TlHCl₂ in P2₁/m, monoclinic; r²SCAN+rVV10 (remark: doubtful: it relaxed to a cell whose proportions differ from the given one's by over 8%); mean atomic volume: 24.5 A^3/atom